crystal, space group, functional, remark, result
Ba2HfNbO6, P4/mmm, DFT-PBEsol, -, D_calc 7.679 g/cm³; mean nearest-neighbour (NN) spacing 2.214 Å; unit-cell edge length a 4.108 Å; c 8.227 Å; average Ba-site bond length (12 nearest neighbors) 2.906 Å
HfTaCo6Al4, Pmm2, DFT-PBE, -, D_calc 8.762 g/cm³; mean nearest-neighbour (NN) spacing 2.540 Å; unit-cell edge length a 3.001 Å; length of lattice vector b 5.875 Å; c 8.823 Å; average Hf-site bond length (14 nearest neighbors) 2.770 Å
GaAlSb2, P-4m2, DFT-PBEsol, -, D_calc 4.874 g/cm³; mean nearest-neighbour (NN) spacing 2.657 Å; unit-cell edge length a 4.347 Å; c 6.134 Å; average Sb-site bond length (4 nearest neighbors) 2.660 Å
BiRuV2O6, R3, DFT-PBEsol, not the ground state, D_calc 7.724 g/cm³; mean nearest-neighbour (NN) spacing 1.984 Å; unit-cell edge length a 5.366 Å; c 13.14 Å; mean first-shell distance at the V site 1.964 Å